First-principles data

At the PBEsol on HSE06 geometries level, gold in an interstitial position in corundum (Al2O3) (charge 0, spin 1/2, about C1 symmetry, nucleus: Al with 5 O at 1.77 to 2.10 Å, 2.41 Å from the atom with the most spin) (remark: this charge is never the stable one; the isotropic part lacks core polarization) shows a ²⁷Al isotropic hyperfine coupling constant of 83.3 MHz and a ²⁷Al anisotropic hyperfine constant b (A∥ = a + 2b) of 4.53 MHz.
According to hybrid DFT (HSE06), zinc at the aluminum position next to hafnium at the aluminum position in wurtzite AlN (charge -1, spin 1/2, about Cs symmetry, nucleus: Al with 4 N at 1.89 to 1.93 Å, 2.99 Å from the atom with the most spin, mean of 2 alike) (remark: the isotropic part lacks core polarization) has a ²⁷Al isotropic hyperfine coupling constant of 10.3 MHz and a ²⁷Al anisotropic hyperfine constant b (A∥ = a + 2b) of 7.80 MHz.